DFT results

regular Zn atom (as a self-trapping site) near the interface of amorphous Al2O3 on amorphous InGaZn4O7, 0.4 Å from interface 2 in a-InGaZn4O7, coordinated by 4 O; HSE06 hybrid DFT (remark: one site in one model; shallow levels aren't counted); charge state stable throughout the band gap of amorphous InGaZn4O7: 0.00 e
Si on Hf's site near the interface of amorphous HfO2 on amorphous InGaZn4O7, 1.0 Å into the amorphous HfO2 from interface 1, at a site bonded to 7 O; TASK (remark: one site in one model; shallow levels aren't counted; includes a wider rearrangement of the stack); charge state stable throughout the band gap of amorphous InGaZn4O7: 0.00 e